DFT results

crystal & symmetry & system & functional & remark & formation energy per atom [eV atom⁻¹] & expt. \\
\hline
RuIr & P4/mmm & - & PET-OMAD-S (machine-learned potential) & - & 0.00 & - \\
HfMoSi$_{4}$ & P4/mmm, No. 123 & - & DFT (PBEsol) & - & -0.52 & - \\
InI & Cmcm, No. 63 & - & PET-OMAD-S (machine-learned potential) & - & -0.55 & formation enthalpy = -0.6027 eV/atom (298 K) \\
HfNbCN & P3m1, No. 156 & - & DFT (PBEsol) & - & -1.16 & - \\
ordered Mg$_{0.25}$Zn$_{0.75}$Se & I$\bar{4}$2m, No. 121 & - & DFT (r2SCAN) & doubtful: it includes the strain energy of another functional's geometry & -1.00 & - \\
TiTaW$_{2}$ & Cmm2, No. 35 & - & rev-vdW-DF2 & - & 0.00 & - \\
Re$_{3}$Os & Pm$\bar{3}$n, No. 223 & - & DFT (r2SCAN) & - & 0.20 & - \\
CdZrO$_{3}$ & R$\bar{3}$, No. 148 & - & DFT (LDA) & - & -2.76 & - \\
BaPb$_{2}$P$_{2}$ & P$\bar{3}$m1, No. 164 & - & DFT (r2SCAN) & - & -0.45 & - \\
NaPCO & R3m, No. 160 & - & SCAN & - & -0.59 & - \\
NaN3 & R-3m & started as R-3m & vdW-DF-C09 & - & -0.40 & formation enthalpy = 0.0562 eV/atom (298.15 K) \\
CaAl2Si2 & P-3m1 & - & optB88-vdW & - & -0.38 & - \\